{"formula": "a-InGaZnO4 at a low density of 5.53 g/cm³", "case": "O atom (bonded to 1 In, 1 Ga and 1 Zn; 2.83 Å from the defect) (the lower in coupling of 2 such) at an O vacancy holding two H (charge 0; as two H on metals; the missing O was bonded to 3 In and 1 Ga; nearest metals Ga at 1.9 Å, In at 2.3 Å, In at 2.4 Å, In at 2.8 Å and In at 3.6 Å)", "xc": "HSE06 on r2SCAN geometries", "remark": "such values missed their lab check; a learned potential made the glass; includes a lasting rearrangement of the glass; the sign means little, as η is near 1", "¹⁷O quadrupole coupling C_Q (eQV_zz/h) [MHz]": -5.03}